DFT-PBE gives ordered In0.6Ga0.4P0.6Sb0.3As0.1 (Pm) an energy of mixing from In3Ga2P3As2 and In3Ga2P3Sb2 in the Cm structure of -1.577 meV/atom.